DFT results

V2WO8 [Cmm2] / r2SCAN meta-GGA / optical dielectric constant calculated with r2SCAN 5.64
Sc₃N₂Se [P6₃/mmc] / a learned potential, on a structure that the potential relaxed and DFT didn't / MLIP-relaxed volume (no DFT relaxation) 13.70 Å³/atom / MLFF formation energy E_form of the MLFF-optimised structure without DFT re-optimisation -1.955 eV/atom / machine-learned force field energy above the hull of competing phases (MLFF-optimised geometry, not optimised by DFT) 66 meV atom⁻¹
FeNi2 [Immm] / r2SCAN meta-GGA / mass per unit volume 8.76 g cm⁻³ / energy above the convex hull of competing phases 37 meV atom⁻¹ / cohesive energy per atom 4.74 eV/atom / DOS at E_F 0.63 per eV per atom; vs experimental value: FeNi2 (awaruite, Pm-3m): density = 8.1 g/cm³ (natural mineral, specific gravity, minor Co, S and SiO2)
WH₂ [P6₃mc] / r2SCAN meta-GGA / net magnetization 0.00 μB/atom